Calculated properties

| Compound | Symmetry | Theory | Modulus of rigidity [GPa] | Young's modulus E [GPa] |
|---|---|---|---|---|
| Sb16Se21S3 | P-1 | r2SCAN+rVV10 | 14 | 35 |